Pd19Tl5(001) surface (Pmm2, #25) | RPBE (remark: on the Pd5Tl side of (001), next to Pd) | RPBE activation energy for H2O dissociation from the gas phase 0.80 eV | DFT-RPBE H2O dissociation barrier relative to the adsorbed molecule 0.92 eV | ETS for H2O dissociation in RPBE 0.80 eV | DFT-RPBE energy of side-by-side H2O dissociation products 0.25 eV
Co4Sc3GaCr4O16 (P2, #3) | HSE06 hybrid DFT | calculated electronic band gap 3.93 eV
Sc4Zr2Ti3Al19 (P4/mmm), (001) surface | r²SCAN+rVV10 | surface formation energy 1.61 J m-2
Y2Cu15(0001) surface (R-3m, #166), slab: large | r2SCAN meta-GGA | ΔE_H* (r2SCAN) -0.14 eV | ΔE_S* (r2SCAN) -1.22 eV | E_ads(H) − E_ads(S) (r2SCAN) 1.08 eV
Y4Ge3 (I-43d), compare: mixture | BEEF-vdW | E_f (BEEF-vdW) -0.872 eV/atom | σ(ΔEf) over the BEEF-vdW ensemble 0.143 eV/atom | spread in the energy relative to the mixture of competing phases 23 meV atom⁻¹ | proportion of ensemble members predicting it to be more stable than the competing-phase mixture 76 %
La4O4N (R-3m) | r²SCAN+rVV10 | shear elastic modulus 56 GPa | elastic modulus (E) 146 GPa
Sr3BeIn8I32 (P1, #1) | optB86b-vdW | total magnetic moment per atom 0.00 μB/atom
Y11ThTa3TcO28 (P2) | PBE0 (remark: the magnetic order is undecided) | total magnetic moment per atom 0.07 μB/atom
ThRu2B2 (Fddd) | r2SCAN meta-GGA | density ρ 10.18 g cm⁻³ | formation energy with respect to competing phases -53 meV atom⁻¹ | atomization energy per atom 6.81 eV/atom | DOS at the Fermi level 0.28 per eV per atom
Li2Mg5Ti3O5N3F2 (P4/mmm, #123) | r²SCAN+rVV10 | E_f -2.73 eV/atom
Sr2LaAlO5 (P21/c, #14) | r²SCAN+U ΔSCF | Stokes shift of the Ce³⁺ emission 0.33 eV
La2VReSb2O12 (P21/m, #11) | r2SCAN meta-GGA | total magnetic moment per atom 0.00 μB/atom
Hf4Zr2TlPbB10 (P3m1, #156) | r2SCAN meta-GGA | bulk modulus B0 157 GPa
Rh4GeSbAs2(10-1) surface (Pm, #6) | r²SCAN+rVV10 | surface formation energy 1.46 J m-2
Bi23MoAs8Te24 (Cm, #8) | r²SCAN+rVV10 | shear elastic modulus 16 GPa | elastic modulus (E) 40 GPa
ZrMo7N8 (P3m1, #156) | r2SCAN meta-GGA | volume 10.3 Å3/atom
Ni12In6TaTe12(010) surface (P-1, #2), spin-restricted | r²SCAN+rVV10 | surface formation energy 0.34 J m-2
Pd3Au3Zn2Al4(01-13) surface (P-3m1, #164) | r2SCAN meta-GGA | surface formation energy 1.13 J m-2
Mg2Sb4SiI8 (P3m1) | r²SCAN+rVV10 | bulk modulus B0 15 GPa
Cd2In2Se5 (Pm, #6) | r²SCAN+rVV10 | total magnetic moment per atom 0.00 μB/atom
HgIn32Sn8S31 (P1, #1) | r2SCAN meta-GGA | shear elastic modulus 18 GPa | elastic modulus (E) 45 GPa
Mn2Cr5SbO12(10-10) surface (P-3m1, #164) | r2SCAN meta-GGA | H2 adsorption energy ΔE_ads in the molecular state from r2SCAN -0.32 eV
NiPd3(103) surface (P4/nmm, #129) | r2SCAN meta-GGA | surface formation energy 1.68 J m-2
monoclinic Nb6C5 | r2SCAN meta-GGA | density ρ 7.66 g cm⁻³ | formation energy with respect to competing phases 63 meV atom⁻¹ | atomization energy per atom 7.61 eV/atom | DOS at the Fermi level 0.39 per eV per atom